First-principles data

crystal  space group  system  theory  remark  result
C-type yttrium sesquioxide  -  Ca on the Y site (Ca$_{\mathrm{Y}}$), charge 0, spin 1/2, on the Y site with 6 O at a mean 2.28 Å, about C1 symmetry, nucleus: O with 4 Y at 2.25 to 2.33 Å, 2.84 Å from the atom with the most spin  r2SCAN on HSE06 geometries  a lower, rearranged state exists  Voronoi spin population of the atom 0.081 electrons
rupture of the Si–Cl bond of the post-halogen-etch silicon model cluster Si(SiH$_3$)$_3$–Cl by HF(aq)  -  etchant 1 mol dm⁻³, 1 additional explicit solvent water, associative mechanism  DLPNO-CCSD(T)/CBS//B3LYP-D4 plus ωB97M-V/SMD solvation  this method missed its lab check  activation free energy at 25 °C (largest rise from the reactants or any earlier minimum) 57.4 kJ/mol; decadic logarithm of the Eyring–Polanyi rate per bond in s⁻¹ at 25 °C with etchant at 1 mol dm⁻³ 2.7
single Mg adatom on clean InP(110)  -  unreacted adsorbed state  r2SCAN+rVV10  this method missed its lab check; the intact adatom is only metastable  binding energy relative to the free atom (positive = bound) 1.82 eV
α-cristobalite SiO$_2$(101) (Si-H density 4.9 nm⁻²)  -  O atom (in HO2; bonded to O, and to Si of the surface) of reacted O2 (turned into HO2 (with H from the slab, on Si)), at a coverage of 0.61/nm²  r2SCAN ΔSCF on r2SCAN+rVV10 geometries  its lab check passed, but had no case like this; other products may be lower  initial-state O 1s chemical shift referenced to the substrate signal 1.19 eV
HfO2/SiO2 on Si0.75Ge0.25(001) strained to Si  -  O atom (bonded to 2 Si at 1.66 Å with an angle of 165°; 3.2 Å from the defect's centre; 2.8 Å into the amorphous SiO2 from the SiO2/HfO2 interface nearest the channel's lower face) at a Si dangling bond (backed by two Ge and one Si) with added F (charge 0; at the Si0.75Ge0.25/SiO2 interface at the channel's lower face) in a stack  HSE06  one small model of the interface; the alloy is an ordered stand-in  net charge on O from ground-state IAO population analysis -0.89 e
rutile (titanium(IV) oxide)  -  Y on the Ti site (Y$_{\mathrm{Ti}}$), charge 0, spin 1/2, about C1 symmetry, nucleus: O with 3 Ti at 2.11 to 2.17 Å, with the most spin  DD-PBE0 on HSE06 geometries  -  a$_{iso}$(¹⁷O) -40.3 MHz; uniaxial hyperfine constant b of the oxygen-17 nucleus (A∥ = a + 2b) -121 MHz; e²qQ/h for ¹⁷O -12.8 MHz; Voronoi spin population of the atom 0.816 electrons
InAl3As4  P-43m  Nb on In's site, an ordered alloy, with the pure elements as reservoirs  HSE06  a hybrid suits this metal reservoir poorly; not checked against measurements  defect formation enthalpy with the Fermi energy at midgap 1.52 eV; favored charge state for the Fermi level at the gap center 0.00 e; formation energy at the VBM for charge state +2 0.82 eV; formation energy at the VBM for charge state +1 0.91 eV; formation energy at the VBM for charge state 0 1.52 eV; formation energy at the VBM for charge state -1 3.62 eV
wurtzite GaN alloyed with Li and Zr at 12.5% and 25% of the cation sites, respectively  -  0 GPa, one Ga$_{30}$Zr$_{12}$Li$_6$N$_{48}$ quasirandom supercell, lowest of the unconstrained ferroelectric switching paths found, 48 formula units  r2SCAN+rVV10  -  volume per cation at the transition state 24.85 Å^3; transition-state c/a ratio 1.535; computed bandgap (at the transition state) 2.02 eV
α-aluminum(III) oxide  -  complex of Cl on the O site and Zn on the Al site (Cl$_{\mathrm{O}}$–Zn$_{\mathrm{Al}}$), q = 0  r2SCAN  -  net Bader charge of one aluminum atom located 3.1 Å from the centre of the defect 2.50 e; average Bader charge of 2 O atoms 3.4 Å from the defect center -1.67 e; net Bader charge of one aluminum atom located 3.4 Å from the centre of the defect 2.52 e; net Bader charge of one oxygen atom located 3.7 Å from the centre of the defect -1.68 e; net Bader charge of one aluminum atom located 3.9 Å from the centre of the defect 2.52 e; net Bader charge of one oxygen atom located 3.9 Å from the centre of the defect -1.68 e
amorphous In-Ga-Zn oxide (In:Ga:Zn = 1:3:6)  -  O atom (bonded to 1 In, 1 Ga and 2 Zn; 3.85 Å from the defect) at interstitial H (charge -1; as H on metal; nearest metals Ga at 1.6 Å, Ga at 2.0 Å, Ga at 2.9 Å, In at 3.0 Å and Zn at 3.3 Å)  r2SCAN  not checked against measurements; a learned potential made the glass; usually not the lowest form at this charge; without the cell's charged background, about 0.2 eV higher per unit of positive charge; with the core hole its sign may differ  O 1s binding energy shift in the initial-state approximation, relative to the O mean in the pristine film 0.20 eV; initial-state O 1s core-level binding energy shift relative to the same atom in the defect-free structure -0.20 eV
zincite (zinc monoxide)  -  Cr on the Zn site (Cr$_{\mathrm{Zn}}$), defect charge +2, spin moment 2 μ$_B$, concentration 1·10²⁰ cm⁻³, RTA solution at T = 300 K, neglecting scattering by free electrons and holes  PBEsol (partly with r2SCAN force constants) + T-matrix and Boltzmann transport  the same calculation in r2SCAN missed its lab check on dopants that give free carriers; the defect's scattering is probably a little low; leaves out scattering by the defect's spin or reorientation  frequency below which phonons contribute 50% of κ$_L$ 1.8 THz; mean free path below which phonons carry 50% of the heat 150 nm
Pca2₁ HfO$_2$ with 6.25% Sc on cation sites and 3.12% H on anion sites  -  zero stress, single Hf$_{30}$Sc$_2$O$_{62}$H$_2$ SQS, homogeneous polarization switching via Pbcm, O ions crossing the cation planes  r2SCAN  not checked against measurements  polarisation switching barrier 169.9 meV per formula unit; total energy change on polarization reversal with the dopant configuration frozen -0.1 meV per formula unit; ferroelectric polarization P$_s$ along c, half of the total reversal 2P_s 67.9 μC/cm²
a-Ga-Zn-O (cation ratio Ga:Zn = 2:1)  -  O atom (bonded to 2 Ga and 1 Zn; 3.47 Å from the defect) at an O vacancy (charge +2; the missing O was bonded to 2 Ga and 1 Zn; nearest metals Zn at 2.6 Å, Zn at 3.0 Å, Ga at 3.1 Å, Ga at 3.2 Å and Ga at 3.6 Å)  HSE06 on r2SCAN geometries  such values missed their lab check; a learned potential made the glass  oxygen-17 quadrupolar coupling C_Q 5.46 MHz
GaAl$_3$P$_4$  P-43m  La on the Al site (La$_{\mathrm{Al}}$), alloy with an ordered atomic arrangement  DD-RSH-CAM  this charge state isn't settled  minimum La–P interatomic distance in charge state +1 2.73 Å; off-centre displacement of the La atom at charge +1 0.58 Å; minimum La–P interatomic distance in charge state 0 2.76 Å; off-centre displacement of the La atom at charge 0 0.08 Å
the reaction Rh(cod)(Cp)* → Rh(cod)* + (Cp)* on Rh(211) precovered with 7.9 O per nm²  -  1.78 nm² cell, cod: 1,5-cyclooctadiene  RPBE//rev-vdW-DF2  the surface itself rearranges; the layer rearranges into a higher form than its reference, and a lower one may exist; an adsorbate's ring lies on the surface, and has nearly left its metal; the reactant is unbound in this method, so this means little; the top lies below the separated reactants or products  activation barrier relative to the adsorbed reactant -0.42 eV
nitrided SiO2 on Si(001)  -  Si atom (bonded to 1 O at 1.66 Å, 1 N at 1.70 Å and 2 Si at 2.33 to 2.42 Å; bonded to the added N; 1.1 Å into the Si from the interface) at a regular Si-Si bond with added N (charge -1; 1.0 Å into the Si from the interface) in a stack  HSE06 ΔSCF  atoms' shifts narrowly missed their lab check; one small model of the interface; the frozen core made Si's shifts 12% too large in test molecules  Si 2p XPS chemical shift from the mean binding energy inside the defect-free silicon 0.92 eV